Calculated properties

## the reaction Ni(EtCp)2* + H* → Ni(EtCp)* + EtCpH* on Ni(111), EtCpH: 1-ethylcyclopentadiene
optB88-vdW//rev-vdW-DF2 results
remark: the same calculation in rev-vdW-DF2 missed its lab check; the path may rise further; only an estimate, as no saddle converged
activation barrier from the separately adsorbed reactants: 0.39 eV

## Be and Ti co-doped wurtzite GaN (4.17% and 4.17% of cation sites, respectively), stress-free, one quasi-random Ga44Be2Ti2N48 cell, uniform polarization reversal through the layered hexagonal structure
r²SCAN+rVV10 results
mean travel of the anions relative to the cations: 1.265 Å
effective charge of an anion over its travel: -2.97 e

## bare AlN(10-10), ordered monolayer of the phosphonic acid C7H9O3P (R-PO(OH)2 → RPO3H* + H*, R = benzyl, H* on a surface anion), 3.24 molecules per nm², 1 per cell
rev-vdW-DF2 results
remark: this kind of calculation missed its lab check; protons moved, so the layer isn't quite the equation's product
monolayer thickness (from the uncoated surface's top atom to the molecules', not counting H): 6.6 Å

## InGaZnO4 in P2/m, interstitial N, Ga and Zn ordered in rows, charge 0, spin 1/2, about Cs symmetry, nucleus: O with 2 Ga at 1.94 to 2.00 Å and 2 Zn at 1.96 Å, 2.59 Å from the atom with the most spin
r²SCAN on HSE06 geometries results
remark: in a test radical the isotropic part was over 25% off the all-electron value
isotropic ¹⁷O hyperfine coupling a: 3.95 MHz
axial ¹⁷O hyperfine coupling b (A∥ = a + 2b): -1.31 MHz

## gaseous Rh(C12H15Si)(cod) (C12H15Si has SMILES C[Si](C)(C)[c-]1ccc2ccccc21), from the crystal with space group Pbca, 8 formula units per primitive cell, hypothetical packing copied from the Co analogue
rev-vdW-DF2 results
dipole moment: 0.87 D
mean Rh-C bond length: 2.218 Å

## gas-phase ion-pair formation e⁻ + Y(NH2)(NMe2)2 → Y(NMe2)2⁺ + NH2⁻ + e⁻
ωB97M-V//ωB97X-D3(BJ) results
remark: not checked against measurements
thermochemical threshold energy at 0 K: 8.67 eV

## diffusion of the interstitial O along the metastable form of the coincidence interface of Al3Sc(111) with N-terminated wurtzite AlN(000-1), matched at 4:13 surface cells, rotated by 13.9°, AlN strained by 3.2% and 3.2%
r2SCAN results
remark: this method missed its lab check; an idealized interface; the clean interface may be only metastable
migration barrier (along [10-1]): 1.34 eV
migration barrier (along [-12-1]): 1.34 eV
migration barrier in the easiest direction minus the bulk's: 0.75 eV
migration barrier in the easiest direction minus the bulk's, plus the segregation energy: -1.40 eV

## an extra Rh atom in amorphous HfAl2O5, charge +1, mean over cells
DD-PBE0 on r²SCAN geometries results
remark: not checked against measurements; a learned potential made the glass; may be too low, as a lower state was found; a lower path may be missing
barrier to migrate 10 Å from its lowest site: 2.70 eV

## HfZrO4 (hafnium zirconate) in No. 7, fluorine–aluminum complex (F_O–Al_Hf), polar orthorhombic phase, Hf and Zr in alternate (001) planes, charge -1, spin 1/2, on the O site with 2 Hf and 1 Zr at a mean 2.11 Å, about C1 symmetry, nucleus: Zr with 7 O at 2.07 to 2.26 Å, 3.52 Å from the atom with the most spin
HSE06 results
remark: hardly checked against measurements for such a metal; the orbital term is left out, and may be large; the isotropic part lacks core polarization
axial ⁹¹Zr hyperfine coupling b (A∥ = a + 2b): 1.20 MHz

## cubic Ga7AlAs8 in No. 216, fluorine interstitial defect (F_i), an ordered alloy
r2SCAN results
Bader charge of the F atom (defect charge +1): -0.86 e
Bader charge of the F atom (defect charge -1): -0.93 e

## zinc-blende GaAs in F-43m, interstitial W, charge +2, spin 1, about C3v symmetry, nucleus: As with 4 Ga at 2.38 to 2.47 Å, 5.07 Å from the atom with the most spin, mean of 3 alike
r²SCAN on HSE06 geometries results
remark: the isotropic part lacks core polarization; in a test radical the isotropic part was over 25% off the all-electron value
isotropic ⁷⁵As hyperfine coupling a: 18.0 MHz
axial ⁷⁵As hyperfine coupling b (A∥ = a + 2b): 3.95 MHz

## tetragonal ZrSiO4 (zirconium orthosilicate) in No. 141, hydrogen–hydrogen complex (H_i–H_i), charge -1, spin 1/2, about C1 symmetry, nucleus: Zr with 8 O at 2.19 to 2.33 Å and 1 H at 2.31 Å, with the most spin
HSE06 results
remark: not checked against measurements; this charge is never the stable one
quadrupole coupling eQVzz/h of ⁹¹Zr: -48.2 MHz
field-gradient asymmetry η: 0.20

## B-niobia in No. 15, gold on the niobium site (Au_Nb)
r²SCAN with HSE06 band edges results
remark: spin-orbit coupling matters here, and is left out; less sure for a partly filled d or f shell; a charge may not be stable; the host's gap is unsure
transition level above valence band (-2/-3): 3.06 eV
transition level below conduction band (-2/-3): 1.00 eV
transition level above valence band (-3/-4): 3.23 eV
transition level below conduction band (-3/-4): 0.83 eV

## fragmentation of adsorbed Mo(PF3)2 into Mo(PF3) and PF3 adspecies on Si-terminated Mo5Si3(110)
optB88-vdW//rev-vdW-DF2 results
remark: the same calculation in rev-vdW-DF2 missed its lab check; an earlier saddle may be higher
activation barrier from the adsorbed reactant: 1.73 eV

## the aqueous cleavage of the Si-O bond of Si(CH3)(OH)2-OSiH3 (a cluster model of a low-k organosilicate) by F⁻, 4 further explicit waters, etchant at 1 mol/L, associative path
ωB97M-V/SMD//B3LYP-D4 results
remark: this method missed its lab check; the change with temperature is unreliable
Gibbs energy barrier at 80 °C (largest rise from the reactants or any minimum reached first): 72.6 kJ/mol
log10 of the Eyring rate per bond in s⁻¹ (80 °C, 1 mol/L of etchant): 2.1

## bilayer GaS (parallel, AbbA BccB → AbbA CaaC sliding), at +4% biaxial strain, sites lettered from the bottom, anions in capitals
optB86b-vdW results
remark: not checked against measurements
lattice constant (fixed at the lone layer's with this strain): 3.736 Å
change in the electrostatic potential step (vacuum above minus below): 0.6 mV
switchable 2D polarization (half the magnitude of the change in the vertical dipole per area): 0.003 pC/m
peak interlayer shear stress: 338 MPa
2D elastic constant C11 of one layer: 65.0 N/m
2D elastic constant C12 of one layer: 10.3 N/m

## hydroxylated monoclinic ZrO2(001), with 7.5 bridging OH per nm², N atom (in C8H26HfN4; bonded to H, 2 C and Hf) of reacted Hf(NMe2)4 (turned into C8H26HfN4 (with H2 from the slab, on O)), coverage 0.93 per nm²
r²SCAN+rVV10 results
remark: other products may be lower
bond length N-H: 1.02 Å
bond length N-C: 1.48 Å
bond length N-Hf: 2.40 Å
height above the adsorbate-free surface's top heavy atom: 1.7 Å

## bare Au(111), adsorbed product of the step H2 → H* + H* (H2 dissociates at a bond to H), coverage 0.86 per nm²
r²SCAN on r²SCAN+rVV10 geometries results
remark: the real surface's full reconstruction is left out; the product may have lower forms
work function with the adsorbate: 5.19 eV

## cubic diamond (carbon), substitutional technetium impurity (Tc_C), charge 0, spin 1/2, about D2d symmetry, nucleus: C with 4 C at 1.50 to 1.56 Å, 2.59 Å from the atom with the most spin, mean of 8 alike
r²SCAN on HSE06 geometries results
remark: in a test radical the isotropic part was over 25% off the all-electron value
isotropic ¹³C hyperfine coupling a: 9.21 MHz
axial ¹³C hyperfine coupling b (A∥ = a + 2b): 1.47 MHz

## the reaction O2* → 2 O* on Ir(111) precovered with 3.1 acac per nm², 1.61 nm² cell, acac: acetylacetonate
rev-vdW-DF2 results
remark: this method missed its lab check on clean surfaces' barriers; the layer rearranges into a lower form than its reference; an adsorbed state may be short-lived; the layer has a lower arrangement that the search missed; counts from the reactant's rearranged layer; the search may have missed a lower arrangement of the layer
activation barrier from the adsorbed reactant: 0.05 eV

## the reaction Al(CH3CH(CH2)CH3)3F* → Al(CH3CH(CH2)CH3)2F* + CH3CH(CH2)CH3* on Al/Ru-terminated RuAl(110)
harmonic transition-state theory on r²SCAN+rVV10//rev-vdW-DF2 results
remark: the same calculation in rev-vdW-DF2 missed its lab check on barriers; the slab's lower magnetic state isn't used
log10 of the forward rate constant in s⁻¹ (200 °C): 10.0
log10 of the forward rate constant in s⁻¹ (300 °C): 10.6
log10 of the forward rate constant in s⁻¹ (400 °C): 11.1
log10 of the backward rate constant in s⁻¹ (300 °C, per site at unit coverages): -1.8

## thermal ALD of Cu on Cu(111) from Cu(hfac)2, then NH3, then H2, doses: 10 Pa for 2 s then 100 Pa for 10 s then 100 Pa for 10 s, with 5 s purges, hfac: hexafluoroacetylacetonate
a mean-field microkinetic model on optB88-vdW//rev-vdW-DF2 (worse than guessing on published processes) results
remark: this model missed its lab check; the precursor already loosens a ligand as it lands; the model has no sink for the precursor's carbon, so any that stays limits growth; self-limited growth, with solid C favoured
net Cu growth per cycle (400 °C): 1.3 atoms/nm²

## TS of the protolysis Ti(CH3)Cl3(g) + (CH3)3CNH2(g) → Ti((CH3)3CNH)Cl3(g) + CH4(g), singlet path
ωB97X-D3(BJ) results
H-C distance (forming bond): 1.42 Å
H-C Mayer bond order (forming bond): 0.44

## phosphorus-doped oxide (PSG) with 1 P per 8 Si (Si32P4O74 cell), reaction P=O + HCl → P(Cl)-OH of one molecule with one P=O bond, at one 1.45 Å bond picked for a low transition state and for a low product, with the attacked P bonded to 4 O, and the double bond's O to 1 P
transition-state theory on r²SCAN+rVV10 results
remark: not checked against measurements; the glass is a bond-switching model; rough, as the saddle's unstable mode wasn't resolved; a higher saddle may lie on the way; no tunnelling or back reaction
log10 of the prefactor in s⁻¹ (including the zero-point term, 25 °C): 11.9
log10 of the rate constant in s⁻¹ (once the molecule is beside the bond, 400 °C): 12.1
log10 of the rate per bond in s⁻¹ (in equilibrium with the gas at 1 bar, 400 °C): -2.6
log10 of the prefactor in s⁻¹ (including the zero-point term, 400 °C): 12.4
log10 of the rate constant in s⁻¹ (once the molecule is beside the bond, 900 °C): 12.4
log10 of the rate per bond in s⁻¹ (in equilibrium with the gas at 1 bar, 900 °C): 0.6